DFT results

compound; space group; theory; computed direct gap Eg,dir [eV]
Zn3InAlO6; R3m; PBEsol+U; 1.815